WC run on Na2PO8F in P3 finished: V/N = 18.0 Å3/atom
revPBE run on YScN2 in C2/m finished: V/N = 13.4 Å3/atom
DFT (PBEsol) run on Mo2SiGe3 in Pm, monoclinic, under an applied pressure of 5 GPa finished: V/N = 14.7 Å3/atom
PBEsol+D3 run on Cu3In2AlO6 in C2/m, monoclinic, [001] axis strained uniaxially by +1.5% finished: ΔE vs. the undeformed cell = 0.559 meV/atom, axial stress under uniaxial loading (tensile positive) = 0.903 GPa